crystal  symmetry  functional  volume [Å³/atom]
Ca4Au6In2AlGa7  #121  DFT (r2SCAN)  20.7
GeC  #187  DFT (PBEsol)  12.1
Sn4P7N  R3  DFT (r2SCAN)  19.8
Pb6SeS3Te2  #5  PET-OMAD-S (machine-learned potential)  28.8
Sc2Mn2PbSi  #74  hybrid DFT (HSE06)  20.1
Zr3AlN  Cmcm  DFT (r2SCAN)  17.5
TiPdIn  #189  DFT (PBEsol)  17.0
Ba2HfTiS6  #99  DFT-LDA  22.3